Computed values

[PBE0-D3(BJ)/SMD//B3LYP-D4] the aqueous oxidation of the Si-Si bond of SiF2-Si on an edge of a ten-atom cage cut from silicon and capped with H, as on a (100) face (a cluster model of silicon) by ClO⁻, 3 further explicit waters, etchant at 1 mol/L, one-step oxidation (remark: this method missed its lab check; in ωB97M-V/SMD it lies below a neighboring minimum, so is no barrier from that side): Gibbs energy of the transition state relative to the separated reactants (2 Si-O bonds form, Si-Si breaks and O-Cl breaks, 25 °C) = 44.5 kJ/mol
[ωB97M-V/SMD//B3LYP-D4] Si-H oxidation in SiH(GeH3)2-H (SiGe model cluster) by CH3COOOH(aq), 3 extra explicit waters, c(etchant) = 1 mol/L, oxidation in one step (remark: this method missed its lab check): transition-state Gibbs free energy relative to separated reactants, Si-O and H-O formation, Si-H and O-O cleavage and H transfer at 25 °C = 143.0 kJ mol⁻¹
[r2SCAN-D4/SMD//B3LYP-D4] H3O⁺-assisted hydrolysis of the Zr–N bond of Zr(OH)3-NHZr(OH)3 (a model cluster for the oxidized zirconium nitride surface) in water, reactants plus 3 explicit H2O, etchant conc. 1 M, hydrolysis route (remark: this method missed its lab check; includes the metal's uptake of water; the metal may hold too few waters; forms with a further bridge, which can be much lower, were left out): Gibbs free energy of activation for Zr–N bond cleavage at 25 °C relative to the separated reactants = -116.9 kJ mol⁻¹, Gibbs free energy of the product complex relative to the separated reactants at 25 °C = -217.0 kJ mol⁻¹
[ωB97M-V/C-PCM//B3LYP-D4] aqueous Y(OH)F(H2O)-OY(OH)2(H2O) + OH⁻ reaction (Y–O cleavage, Y2O3 cluster model), reactants plus 3 explicit H2O, etchant conc. 1 M, hydrolysis route (remark: this method missed its lab check; includes the metal's uptake of water; the metal may hold too few waters; forms with a further bridge, which can be much lower, were left out): Gibbs free energy of activation for Y–O bond cleavage at 25 °C relative to the separated reactants = -125.8 kJ mol⁻¹, Gibbs free energy of the product complex relative to the separated reactants at 25 °C = -123.9 kJ mol⁻¹